We ran r²SCAN on V5Sb (Cmmm) and found that its colour CIELAB (L*) is 77, its colour CIELAB (a*) is 0.00, its colour CIELAB (b*) is -4 and its colour CIELAB (C*) is 4.
We ran r²SCAN on orthorhombic scandium hafnium rhodium silicide (Sc2HfRh3Si3) (Amm2) and found that its colour CIELAB (L*) is 74, its colour CIELAB (a*) is 2, its colour CIELAB (b*) is -1 and its colour CIELAB (C*) is 2.
We ran r²SCAN on tetragonal Pd-In-Bi compound Pd12InBi3 (P4/mmm) and found that its colour CIELAB (L*) is 85, its colour CIELAB (a*) is 0.00, its colour CIELAB (b*) is 1 and its colour CIELAB (C*) is 1.
When tetragonal lanthanum palladium copper silicide (La2Pd4CuSi3) (P-4m2) is calculated with r²SCAN, the colour CIELAB (L*) is 73, the colour CIELAB (a*) is 2, the colour CIELAB (b*) is -2 and the colour CIELAB (C*) is 3.
We ran r2SCAN+rVV10 on tetragonal Ba-Zn-Bi compound BaZnBi2 (P4/nmm) and found that its colour CIELAB (L*) is 70, its colour CIELAB (a*) is -1, its colour CIELAB (b*) is -12 and its colour CIELAB (C*) is 12.
When tetragonal lanthanum tin germanide (LaSnGe2) (P4/mmm) is calculated with r²SCAN, the colour CIELAB (L*) is 87, the colour CIELAB (a*) is 1, the colour CIELAB (b*) is 3 and the colour CIELAB (C*) is 3.
We ran r²SCAN on monoclinic Ag4SF2 (P2/m) and found that its colour CIELAB (L*) is 53, its colour CIELAB (a*) is 1, its colour CIELAB (b*) is -4 and its colour CIELAB (C*) is 4.
When hexagonal Y-Pt-Ga compound Y3PtGa5 (P-62m) is calculated with r²SCAN, the colour CIELAB (L*) is 79, the colour CIELAB (a*) is 2, the colour CIELAB (b*) is 0.00 and the colour CIELAB (C*) is 2.